DFT results

Compound, Case, Method, Result
gaseous CdF2⁻, "doublet, anion of: cadmium difluoride", ωB97X-D3(BJ), Cd partial atomic charge (Hirshfeld) 0.09 e; q_Hirshfeld per F atom -0.55 e; net Hirshfeld spin population at the Cd site 0.85; Hirshfeld spin population on each F atom 0.08
gaseous CdF, name: cadmium monofluoride, ωB97X-D3(BJ), Cd partial atomic charge (Hirshfeld) 0.44 e; F partial atomic charge (Hirshfeld) -0.44 e; net Hirshfeld spin population at the Cd site 0.88; net Hirshfeld spin population at the F site 0.12
gaseous CdF2, name: cadmium difluoride, ωB97X-D3(BJ), Cd partial atomic charge (Hirshfeld) 0.78 e; q_Hirshfeld per F atom -0.39 e